First-principles data

Within hybrid DFT (HSE06), the point defect Cu_{Si} in low quartz (silicon dioxide) (charge 0, spin 3/2, about C2 symmetry, nucleus: O with 1 Si at 1.63 Å and 1 Cu at 1.79 Å, 1.79 Å from the atom with the most spin, mean of 2 alike) is found to have a principal ¹⁷O hyperfine value (smallest in size) of 2.89 MHz, a principal ¹⁷O hyperfine value (middle in size) of -5.24 MHz, a principal ¹⁷O hyperfine value (largest in size) of -50.7 MHz and a core-polarization part of the isotropic ¹⁷O hyperfine coupling of 19.9 MHz. Within hybrid DFT (HSE06), the point defect Ru_{i} in monoclinic hafnium dioxide (charge -1, spin 1/2, about C1 symmetry, nucleus: O with 4 Hf at 2.18 to 2.32 Å and 1 Ru at 2.28 Å, 2.28 Å from the atom with the most spin) (remark: this charge is never the stable one) is found to have a principal ¹⁷O hyperfine value (smallest in size) of -64.0 MHz, a principal ¹⁷O hyperfine value (middle in size) of -64.3 MHz, a principal ¹⁷O hyperfine value (largest in size) of -98.8 MHz and a core-polarization part of the isotropic ¹⁷O hyperfine coupling of 8.63 MHz.